Relaxed structures from a DFT study of one H2O molecule in amorphous TiSi2O6

They can include metastable forms, forms that only their symmetry keeps from distorting, and reference structures, such as a clean host or a free molecule. Many lattices were held, and may come from another functional. Learned potentials proposed many of the starting structures, and made any amorphous part.

A cell of the film with one added H2O (2 H, 73 O, 24 Si and 12 Ti atoms), relaxed in r2SCAN+rVV10:
111
Lattice="11.7657 0.1765 -0.2044 0.1759 11.9293 0.0032 -0.2019 0.0015 11.8138" pbc="T T T"
O 11.426 0.395 0.38
O 7.118 1.993 0.435
O 9.089 7.557 0.364
Si 7.565 8.274 0.453
O 9.741 2.492 0.836
O 3.733 2.684 0.811
H 10.405 8.721 0.944
Si 4.81 7.254 1.119
O 6.437 7.354 1.13
O 10.652 9.657 1.136
Ti 11.564 2.049 1.174
O 7.563 9.704 1.189
O 4.169 8.711 1.439
H 11.62 9.713 1.38
Ti 2.889 9.967 1.436
Ti 8.988 10.77 1.445
Si 8.361 2.018 1.49
O 8.425 0.45 2.076
O 1.534 1.989 2.11
O 1.319 9.225 2.145
Si 2.865 2.868 2.158
O 2.411 4.432 2.301
O 4.329 6.239 2.259
O 3.529 11.332 2.398
O 8.027 2.939 2.789
O 11.009 1.621 2.974
Si 3.014 5.714 3.049
O 1.891 6.871 3.138
O 11.174 7.985 3.117
O 3.951 2.547 3.324
Si 0.992 8.169 3.356
O 9.031 9.647 3.517
O 6.216 10.788 3.572
Ti 4.471 11.147 3.945
O 8.918 7.037 4.037
Si 9.903 8.323 4.074
Si 7.849 2.416 4.311
Si 10.591 1.211 4.446
O 6.357 1.814 4.399
O 3.438 5.333 4.545
Si 4.779 2.104 4.635
O 3.871 9.632 4.648
Ti 7.458 10.029 4.584
O 8.966 1.295 4.676
O 1.224 8.931 4.768
O 11.159 11.561 4.762
O 6.029 5.591 4.946
O 4.168 0.655 5.063
Ti 7.479 6.697 5.141
O 6.899 8.427 5.176
O 8.06 3.644 5.361
Si 4.657 4.94 5.525
O 11.27 2.133 5.628
O 10.455 8.795 5.551
O 4.713 3.326 5.696
Ti 0.102 10.019 5.855
O 7.525 10.976 6.114
Ti 2.938 9.293 6.19
O 1.679 10.58 6.521
O 8.327 6.136 6.602
O 2.571 7.587 6.704
Ti 8.565 4.322 6.948
O 4.277 5.562 6.963
O 10.421 4.298 7.149
Ti 10.978 2.284 7.403
O 1.635 5.222 7.403
O 4.16 9.745 7.42
Si 2.906 6.227 7.516
O 11.035 6.898 7.58
O 8.585 9.125 7.599
O 11.496 9.873 7.683
Si 7.77 10.528 7.661
O 11.295 0.533 7.809
O 9.09 2.272 7.755
Ti 10.243 8.465 7.899
O 7.304 4.333 8.249
Ti 0.015 5.131 8.196
O 8.625 11.697 8.373
O 6.438 10.31 8.509
O 0.369 2.906 8.842
Si 4.925 9.907 8.827
Si 0.19 10.988 8.832
Si 8.565 1.272 8.947
O 3.178 6.554 9.077
O 1.755 11.068 9.152
O 5.777 6.142 9.479
O 7.188 1.755 9.601
Si 7.054 5.18 9.601
O 9.962 8.184 9.699
O 4.761 8.557 9.685
O 4.301 11.095 9.728
O 8.406 6.055 9.893
Si 4.479 6.991 9.918
O 0.24 5.075 10.003
O 11.159 10.921 10.007
O 9.754 1.29 10.057
Si 0.774 3.55 10.339
Si 2.835 11.418 10.301
O 2.411 3.555 10.389
O 4.875 2.403 10.479
Si 8.743 7.513 10.494
O 7.329 8.378 10.622
O 2.619 1.022 10.748
Si 6.449 2.552 10.806
O 6.844 4.126 10.801
Si 10.395 11.963 10.981
Si 3.369 2.427 11.053
O 4.142 6.743 11.48
O 0.14 2.874 11.636
O 2.456 10.475 11.567
O 9.026 11.288 11.55
